Simulation summary

Compound	Symmetry	Theory	Result
ScIrSn4	P4/nbm, #125	DFT (r2SCAN)	share of sunlight that a flat surface absorbs 45 %; plasmonic quality −ε1/ε2 at 633 nm 0.00; reflectance at 633 nm 50 %; transmittance of daylight through a film 10 nm thick 22 %; contrast of the reflectance between polarisations at 633 nm 8 points; mean ε2 of the transitions between bands from 800 to 2500 nm 37.6
Zr3Bi2Sb	Cmcm, #63	r²SCAN+rVV10	share of sunlight that a flat surface absorbs 49 %; plasmonic quality −ε1/ε2 at 532 nm 0.00; reflectance at 532 nm 49 %; transmittance of daylight through a film 10 nm thick 23 %
barium digermanide	P6/mmm, #191	DFT (r2SCAN)	share of sunlight that a flat surface absorbs 47 %; plasmonic quality −ε1/ε2 at 800 nm 0.46; reflectance at 800 nm 53 %; transmittance of daylight through a film 10 nm thick 35 %
Al6SiP	Fm-3m, #225	DFT (r2SCAN)	share of sunlight that a flat surface absorbs 10 %; plasmonic quality −ε1/ε2 at 532 nm 2.21; reflectance at 532 nm 88 %; transmittance of daylight through a film 10 nm thick 8 %; contrast of the reflectance between polarisations at 532 nm 0 points
K2PtBi2	Cmcm, #63	r²SCAN+rVV10	share of sunlight that a flat surface absorbs 62 %
PtCuBi	F-43m, #216	r²SCAN+rVV10	share of sunlight that a flat surface absorbs 37 %
BaZnSb2	I4/mmm, #139	r²SCAN+rVV10	share of sunlight that a flat surface absorbs 54 %; plasmonic quality −ε1/ε2 at 555 nm 0.00; reflectance at 555 nm 30 %; transmittance of daylight through a film 10 nm thick 51 %; contrast of the reflectance between polarisations at 555 nm 6 points; ratio of the second-greatest to the greatest of the three principal plasma energies 1
BaThAsTe	R3m, #160	r²SCAN+rVV10	share of sunlight that a flat surface absorbs 68 %; plasmonic quality −ε1/ε2 at 800 nm 0.00
YMgCu4	F-43m, #216	DFT (r2SCAN)	share of sunlight that a flat surface absorbs 33 %; plasmonic quality −ε1/ε2 at 633 nm 0.87; reflectance at 633 nm 69 %; transmittance of daylight through a film 10 nm thick 34 %; contrast of the reflectance between polarisations at 633 nm 0 points; mean ε2 of the transitions between bands from 800 to 2500 nm 51.3
CsRu2As2	I4/mmm	DFT (r2SCAN)	share of sunlight that a flat surface absorbs 61 %; plasmonic quality −ε1/ε2 at 633 nm 0.00; reflectance at 633 nm 38 %; transmittance of daylight through a film 10 nm thick 31 %; contrast of the reflectance between polarisations at 633 nm 0 points; ratio of the second-greatest to the greatest of the three principal plasma energies 1
PtAsS	P213, #198	DFT (r2SCAN)	share of sunlight that a flat surface absorbs 54 %; plasmonic quality −ε1/ε2 at 633 nm 0.00; reflectance at 633 nm 29 %
Pd9HgTlPb	I4mm, #107	DFT (r2SCAN)	share of sunlight that a flat surface absorbs 36 %; plasmonic quality −ε1/ε2 at 633 nm 0.39; reflectance at 633 nm 61 %; transmittance of daylight through a film 10 nm thick 26 %